DFT results

Compound	Space group	System	Theory	Remark	Result
low-k organosilicate glass (SiCOH) with a 1:1 CH3:Si ratio (Si22C22O33H66 supercell)	-	reaction Si-O + H2S → Si-SH + H-O of one molecule with one Si-O bond, for one representative 1.61 Å Si–O bond, attacked Si coordinated by 3 O and 1 C, leaving O by 2 Si, Si–O–Si angle 149°	r2SCAN+rVV10	the glass is a bond-switching model; rough, as the saddle's unstable mode wasn't resolved; a higher saddle may lie on the way	zero-point correction to the transition-state energy (relative to the free gas and the empty glass) 0.12 eV
anatase-type TiO2 doped with 1 Ti-site Lu and 1 O-site F per 16 formula units	-	lowest-energy configuration found, zero stress, space group Pm	r2SCAN+rVV10	not checked against measurements	mean bond length of Ti 1.942 Å; effective coordination number of Ti 5.9; mean bond length of Lu 2.139 Å; effective coordination number of Lu 5.9
non-crystalline Ta3N5	-	reaction Ta-N + H2 → Ta-H + H-N of one molecule with one Ta-N bond, local geometry of one site picked for low-energy transition and final states: 2.2 Å bond from the attacked Ta (6 N ligands) to the leaving N (bound to 3 Ta, angles to the bond 94° and 172°)	r2SCAN+rVV10	a learned potential made the glass; other bonds change too; the attacked bond doesn't fully break	zero-point correction to the reaction energy (from the free gas and the empty glass) 0.26 eV
the third transition state in the aqueous oxidation of the In-N bond of InCl2(H2O)-NH2 (a cluster model of InN) by Br2	-	3 further explicit waters, etchant at 1 mol/L, multistep oxidation; at this point: In-Br forms	B3LYP-D4/C-PCM	-	In-N distance (bond to the leaving group) 2.314 Å; magnitude of the imaginary frequency 32 cm-1; In-Br distance (forming bond) 3.719 Å; angle between the forming bond and the bond to the leaving group 63 degrees
dissociation of adsorbed (CH3)2NNH2 into adsorbed N(CH3)2 and adsorbed NH2 on Rh(111) bearing 1.9 acetylacetonate ligands per nm²	-	1.57 nm² cell, acac: acetylacetonate	harmonic transition-state theory on rev-vdW-DF2	this method missed its lab check on clean surfaces' barriers; may be too fast, as any rise to the separated fragments isn't counted	log10 of the forward rate constant in s⁻¹ (200 °C) 9.9; log10 of the forward rate constant in s⁻¹ (300 °C) 10.8; log10 of the forward rate constant in s⁻¹ (400 °C) 11.5
Si diffusion toward the bulk at the Pt(111) surface	-	starting at the energetically preferred surface site and ending at the preferred site in the first 2.15 Å below the surface, 2.1 Si atoms/nm²	BEEF-vdW on rescaled rev-vdW-DF2 geometries	not checked against measurements; a lower route may have been missed; the saddle leads to a state with a displaced host atom	overall barrier (without zero-point energy) 0.69 eV
one N atom on free-standing monolayer h-BN with a six-atom hole (one ring)	-	in the landing configuration	r2SCAN+rVV10	-	distance from the sheet's mid-plane 0.06 Å; Bader charge of N -0.71 e; magnetic moment in the PAW sphere of N 0.52 μB; shortest distance from the guest N to the sheet's N 1.41 Å; shortest distance from the guest N to the sheet's B 1.61 Å; largest displacement of an atom of the sheet 0.47 Å
Sr and Ti co-doped wurtzite AlN (12.5% and 12.5% of cation sites, respectively)	-	unstressed, one Al36Sr6Ti6N48 SQS, uniform polarity inversion across the flat-layer hexagonal state	HSE06 on r2SCAN+rVV10 geometries	-	calculated band gap (at the transition state) 2.49 eV
RhSi	Pnma, orthorhombic	interstitial Ag (Ag_i) diffusion, lattice constants ordered as b < a < c	optB86b-vdW on r2SCAN geometries	not checked against measurements	migration barrier (along [010]) 0.82 eV; migration barrier (within the (100) plane) 1.45 eV; migration barrier (in all three dimensions) 1.65 eV; solution energy at the highest saddle (against bulk Ag) 4.64 eV; energy of the true interstitial above the lowest form, where it takes a host atom's site 0.82 eV; migration barrier as a true interstitial, never resting on a host atom's site 1.85 eV
V2N	P-31m	Li on V's site	RPBE on r2SCAN geometries	not checked against measurements	solution energy (against bulk Li and bulk V) 1.11 eV
abstraction TS for Si(CH3)4(g) + CH3(g) → Si(CH2)(CH3)3(g) + CH4(g)	-	doublet-state reaction	ωB97X-D3(BJ)	-	C-H distance (breaking bond) 1.32 Å; C-H Mayer bond order (breaking bond) 0.52; C-H distance (forming bond) 1.38 Å; C-H Mayer bond order (forming bond) 0.51
clean (-111)-oriented monoclinic HfO2 surface	-	N atom (in C4H12HfN2; bonded to 2 C and Hf) of the adsorbed product of the step Hf(NMe2)3* → Hf(NMe2)2* + NMe2* (earlier: Hf(NMe2)4 dissociates at its bond to NMe2), 0.76 nm⁻² coverage	r2SCAN+rVV10	the product may have lower forms	bond length N-C 1.45 Å; bond length N-Hf 2.03 Å; height above the adsorbate-free surface's top heavy atom 3.2 Å
short-circuited TiN(111)/Al0.67Sc0.33N(0001)/TiN(111) capacitor with a wurtzite film and Ti-terminated electrodes	-	8 cation planes thick, ordered alloy with zigzag chains of the rarer cation, rock-salt TiN strained to fit the film, abrupt single-domain model, with Mo in place of the metal of the electrode's first plane at its top interface, at the top electrode	PBEsol on r2SCAN+rVV10 geometries	the same calculation in r2SCAN+rVV10 missed its lab check; the electrode is strained by up to 5.6%; an electrode reconstructed; includes any change in the interface's bonding	change in the electron barrier on polarization switching (pointing away from the electrode minus toward it) -0.73 eV
Si4O5N2 on Si(001)	-	N atom (bonded to 3 Si at 1.70 to 1.74 Å; 2.4 Å from the defect's centre; 2.1 Å into the amorphous Si4O5N2 from the interface) at a Si dangling bond (backed by two N and one O) with added Cl (charge 0; 2.3 Å into the amorphous Si4O5N2 from the interface) in a stack	HSE06	one small model of the interface	intrinsic-atomic-orbital (IAO) charge of N (ground state) -1.16 e
GaN	-	Rh-on-Ga substitution, charge +1, spin 1/2, about C1 symmetry, nucleus: Ga with 4 N at 1.94 to 1.99 Å, 3.24 Å from the atom with the most spin	PBEsol on HSE06 geometries	the isotropic part lacks core polarization	isotropic ⁶⁹Ga hyperfine coupling a 36.6 MHz; axial ⁶⁹Ga hyperfine coupling b (A∥ = a + 2b) 3.08 MHz
F on O's site in amorphous In-Ga-Zn oxide (In:Ga:Zn = 2:2:1)	-	mean over sites	DD-PBE0	a learned potential made the glass; not checked against measurements; a lower hop is often missed; one hop doesn't show how mobile it is	lowest single-hop barrier (charge +1, F moves to another place) 1.69 eV